DFT results

Q: What does PBEsol (partly with r²SCAN force constants) + T-matrix and Boltzmann transport give for a phosphorus-on-aluminum substitution (PAl) in aluminium antimonide (AlSb) (F-43m) (electrically neutral, 1x10^20 defects/cc) (remark: the same calculation in r2SCAN missed its lab check; from a small supercell, whose images affect the defect strongly)?
A: The mean phonon-defect scattering rate τ⁻¹ at 0.5 THz from the mass perturbation V_M alone is 9.1e-05 ns⁻¹, the mean phonon-defect scattering rate τ⁻¹ at 1 THz from the mass perturbation V_M alone is 0.0021 ns⁻¹, the mean phonon-defect scattering rate τ⁻¹ at 1.5 THz from the mass perturbation V_M alone is 0.032 ns⁻¹, the mean phonon-defect scattering rate τ⁻¹ at 2 THz from the mass perturbation V_M alone is 0.11 ns⁻¹ and the mean phonon-defect scattering rate τ⁻¹ at 3 THz from the mass perturbation V_M alone is 0.038 ns⁻¹.

Task: estimate the PBEsol (partly with r²SCAN force constants) + T-matrix and Boltzmann transport result for a hydrogen-on-arsenic substitution (HAs) in c-boron monoarsenide (neutral charge state, relaxed off-site H, defect density 1e20 cm^-3) (remark: the same calculation in r2SCAN missed its lab check; from a small supercell, whose images affect the defect strongly).
Answer: mean phonon-defect scattering rate τ⁻¹ at 1.5 THz from the mass perturbation V_M alone 0.22 ns⁻¹, mean phonon-defect scattering rate τ⁻¹ at 2 THz from the mass perturbation V_M alone 0.65 ns⁻¹, mean phonon-defect scattering rate τ⁻¹ at 3 THz from the mass perturbation V_M alone 3.0 ns⁻¹, mean phonon-defect scattering rate τ⁻¹ at 4 THz from the mass perturbation V_M alone 10 ns⁻¹, mean phonon-defect scattering rate τ⁻¹ at 6 THz from the mass perturbation V_M alone 51 ns⁻¹ and mean phonon-defect scattering rate τ⁻¹ at 8 THz from the mass perturbation V_M alone 55 ns⁻¹

Task: estimate the PBEsol (partly with r²SCAN force constants) + T-matrix and Boltzmann transport result for an arsenic-on-aluminum substitution (AsAl) in zinc-blende aluminum monophosphide (q = +2, n_def = 1 × 10²⁰ cm⁻³, no scattering by free carriers) (remark: the same calculation in r2SCAN missed its lab check on dopants that give free carriers).
Answer: mean phonon-defect scattering rate τ⁻¹ at 1 THz from the mass perturbation V_M alone 0.15 ns⁻¹, mean phonon-defect scattering rate τ⁻¹ at 1.5 THz from the mass perturbation V_M alone 1.1 ns⁻¹, mean phonon-defect scattering rate τ⁻¹ at 2 THz from the mass perturbation V_M alone 5.9 ns⁻¹, mean phonon-defect scattering rate τ⁻¹ at 3 THz from the mass perturbation V_M alone 96 ns⁻¹, mean phonon-defect scattering rate τ⁻¹ at 4 THz from the mass perturbation V_M alone 45 ns⁻¹ and mean phonon-defect scattering rate τ⁻¹ at 6 THz from the mass perturbation V_M alone 29 ns⁻¹

Q: What does PBEsol (partly with r²SCAN force constants) + T-matrix and Boltzmann transport give for an yttrium-on-gallium substitution (YGa) in β-gallia (Ga(oct) site, charge state 0, [defect] = 1 × 10²⁰ cm⁻³) (remark: the same calculation in r2SCAN missed its lab check)?
A: The mean phonon-defect scattering rate τ⁻¹ at 1.5 THz from the mass perturbation V_M alone is 0.041 ns⁻¹, the mean phonon-defect scattering rate τ⁻¹ at 2 THz from the mass perturbation V_M alone is 0.18 ns⁻¹, the mean phonon-defect scattering rate τ⁻¹ at 3 THz from the mass perturbation V_M alone is 1.2 ns⁻¹, the mean phonon-defect scattering rate τ⁻¹ at 4 THz from the mass perturbation V_M alone is 5.5 ns⁻¹ and the mean phonon-defect scattering rate τ⁻¹ at 6 THz from the mass perturbation V_M alone is 3.2 ns⁻¹.

Task: estimate the HSE06 (partly with r²SCAN force constants) + T-matrix and Boltzmann transport result for a nickel-on-zinc substitution (NiZn) in zincite (zinc monoxide) (charge state +1, 3 unpaired electrons, free-carrier scattering neglected, defect concentration 1 × 10²⁰ cm⁻³) (remark: the same calculation in r2SCAN missed its lab check on dopants that give free carriers; leaves out scattering by the defect's spin or reorientation; the longest shear waves are probably too slow).
Answer: mean phonon-defect scattering rate τ⁻¹ at 0.5 THz from the mass perturbation V_M alone 0.00011 ns⁻¹ and mean phonon-defect scattering rate τ⁻¹ at 1 THz from the mass perturbation V_M alone 0.0017 ns⁻¹

Q: What does PBEsol (partly with r²SCAN force constants) + T-matrix and Boltzmann transport give for a tungsten-on-gallium substitution (WGa) in zinc-blende gallium monoarsenide (charge state +1, 2 unpaired electrons, free-carrier scattering neglected, defect concentration 1 × 10²⁰ cm⁻³) (remark: the same calculation in r2SCAN missed its lab check on dopants that give free carriers; leaves out scattering by the defect's spin or reorientation)?
A: The mean phonon-defect scattering rate τ⁻¹ at 0.5 THz from the mass perturbation V_M alone is 0.041 ns⁻¹, the mean phonon-defect scattering rate τ⁻¹ at 1 THz from the mass perturbation V_M alone is 1.2 ns⁻¹, the mean phonon-defect scattering rate τ⁻¹ at 1.5 THz from the mass perturbation V_M alone is 37 ns⁻¹, the mean phonon-defect scattering rate τ⁻¹ at 2 THz from the mass perturbation V_M alone is 39 ns⁻¹, the mean phonon-defect scattering rate τ⁻¹ at 3 THz from the mass perturbation V_M alone is 21 ns⁻¹ and the mean phonon-defect scattering rate τ⁻¹ at 4 THz from the mass perturbation V_M alone is 12 ns⁻¹.

Task: estimate the r²SCAN + T-matrix and Boltzmann transport result for a gallium-on-carbon substitution (GaC) in 4H-carborundum (P63mc) (4H, C(h) site, charge state +2, 3 unpaired electrons, free-carrier scattering neglected, defect concentration 1×10²⁰ cm⁻³) (remark: this method missed its lab check on dopants that give free carriers; leaves out scattering by the defect's spin or reorientation).
Answer: mean phonon-defect scattering rate τ⁻¹ at 2 THz from the mass perturbation V_M alone 0.34 ns⁻¹, mean phonon-defect scattering rate τ⁻¹ at 3 THz from the mass perturbation V_M alone 2.1 ns⁻¹, mean phonon-defect scattering rate τ⁻¹ at 4 THz from the mass perturbation V_M alone 9.7 ns⁻¹, mean phonon-defect scattering rate τ⁻¹ at 6 THz from the mass perturbation V_M alone 150 ns⁻¹, mean phonon-defect scattering rate τ⁻¹ at 8 THz from the mass perturbation V_M alone 120 ns⁻¹ and mean phonon-defect scattering rate τ⁻¹ at 12 THz from the mass perturbation V_M alone 60 ns⁻¹

Q: What does r²SCAN + T-matrix and Boltzmann transport give for a carbon-on-oxygen substitution (CO) in monoclinic hafnium dioxide (3-fold O site, q = +4, relaxed to an off-site C_i–V_O-like geometry, no phonon–carrier scattering, defect density 1e20 cm⁻³) (remark: this method missed its lab check on dopants that give free carriers; the host's anharmonic force constants fit less well than usual)?
A: The mean phonon-defect scattering rate τ⁻¹ at 1.5 THz from the mass perturbation V_M alone is 0.00061 ns⁻¹, the mean phonon-defect scattering rate τ⁻¹ at 2 THz from the mass perturbation V_M alone is 0.0018 ns⁻¹, the mean phonon-defect scattering rate τ⁻¹ at 3 THz from the mass perturbation V_M alone is 0.0091 ns⁻¹, the mean phonon-defect scattering rate τ⁻¹ at 4 THz from the mass perturbation V_M alone is 0.058 ns⁻¹, the mean phonon-defect scattering rate τ⁻¹ at 6 THz from the mass perturbation V_M alone is 1.0 ns⁻¹ and the mean phonon-defect scattering rate τ⁻¹ at 8 THz from the mass perturbation V_M alone is 15 ns⁻¹.